Calculations on the first transition state in the aqueous cleavage of the Mo-N bond of MoO2(OH)-NHMoO2OH (a cluster model of the oxidised surface of a nitride of Mo) by H3PO4 (3 further explicit waters, etchant at 1 mol/L, a path on which the metal first binds the new group; at this point: Mo-O forms) with ωB97M-V/SMD//B3LYP-D4 yield a Mo-N Wiberg bond order (bond to the leaving group) of 0.41, an intrinsic atomic orbital charge on the central Mo of 1.88 e, an intrinsic atomic orbital charge on the leaving N of -0.94 e and a Mo-O Wiberg bond order (forming bond) of 0.04.